Simulation summary

Task: estimate the EAM (force field) result for rhombohedral CoAg3Al3 (R3m) (remark: without LO-TO splitting).
Answer: highest Γ-point phonon frequency 278 cm⁻¹

Task: estimate the SevenNet-0+D3(BJ) (machine-learned potential) result for monoclinic ScSeF (C2/m) (remark: without LO-TO splitting).
Answer: highest Γ-point phonon frequency 300 cm⁻¹

Task: estimate the PET-OMat-S (machine-learned potential) result for MoCr3Al2C2 (P3m1) (remark: without LO-TO splitting).
Answer: highest Γ-point phonon frequency 650 cm⁻¹

Task: estimate the PET-OMat-S (machine-learned potential) result for Zr2Ti2B3 (C2/m) (remark: without LO-TO splitting).
Answer: highest Γ-point phonon frequency 562 cm⁻¹

Q: What does PET-OMat-S (machine-learned potential) give for orthorhombic Ta2Ni5Pd5 (Pmmm) (remark: without LO-TO splitting)?
A: The highest Γ-point phonon frequency is 227 cm⁻¹.

Q: What does PET-OMat-S (machine-learned potential) give for tetragonal WFe2Ni5 (I4/mmm) (remark: without LO-TO splitting)?
A: The highest Γ-point phonon frequency is 281 cm⁻¹.

Q: What does rVV10 give for triclinic C20H20S2 (P-1) (remark: without LO-TO splitting)?
A: The highest Γ-point phonon frequency is 3096 cm⁻¹.

Task: estimate the MACE-MPA-0 (machine-learned potential) result for orthorhombic WV2C (Cmcm) (remark: without LO-TO splitting).
Answer: highest Γ-point phonon frequency 399 cm⁻¹

Task: estimate the rigid-ion Morse (force field) result for rhombohedral Zn3Al2O6 (R3m) (remark: without LO-TO splitting).
Answer: highest Γ-point phonon frequency 816 cm⁻¹

Q: What does PET-MAD-S 1.6 (machine-learned potential) give for trigonal PbSnZn2Te4 (P3m1) (remark: without LO-TO splitting)?
A: The highest Γ-point phonon frequency is 190 cm⁻¹.

Q: What does PET-OMAD-S (machine-learned potential) give for trigonal ordered In0.5Al0.5As (P3m1) (-1% equibiaxial strain in (11-20)) (remark: without LO-TO splitting)?
A: The highest Γ-point phonon frequency is 342 cm⁻¹.

Task: estimate the PET-OMat-S (machine-learned potential) result for hexagonal LaPt2Zn3 (P6/mmm) (remark: without LO-TO splitting).
Answer: highest Γ-point phonon frequency 215 cm⁻¹